Simulation summary

Compound & Space group & Theory & Remark & Result \\
\hline
Br5ErTl2 & C2/c & r²SCAN+rVV10 & 4f levels left out & calculated minimum direct band gap 3.60 eV; bandgap calculated with spin–orbit coupling (SOC) 3.35 eV; calculated spin-orbit-corrected direct band-gap energy 3.39 eV \\
Br5Cs2Sb & I4mm & r²SCAN+rVV10 & - & calculated minimum direct band gap 3.10 eV; bandgap calculated with spin–orbit coupling (SOC) 2.66 eV \\
Cl6NaRb2V & Fm-3m & HSE06 & - & calculated minimum direct band gap 3.08 eV \\
melilite-type Eu2N7P3 & - & HSE06 & - & calculated minimum direct band gap 2.01 eV \\
F6FeGe & P-1 & HSE06 & - & calculated minimum direct band gap 3.56 eV \\
AlCs2H6K & Fm-3m & r²SCAN & - & calculated minimum direct band gap 3.91 eV \\
C12H5Cl2N5O7 & P-1 & HSE06 & - & calculated minimum direct band gap 3.09 eV; bandgap calculated with spin–orbit coupling (SOC) 3.05 eV \\
KBe2CrF8 & R-3 & HSE06 & - & calculated minimum direct band gap 6.06 eV \\